r2SCAN run on cubic potassium chlorostannate, +2% (001) biaxial strain finished: energy relative to the unstrained cell = 1.149 meV/atom, mean in-plane stress, positive in tension = 0.404 GPa
PBEsol run on orthorhombic As2Cs3Na6O12Sb (space group No. 23), +4.5% shear deformation between [010] and [001] finished: energy relative to the unstrained cell = 1.900 meV/atom, shear stress = 0.783 GPa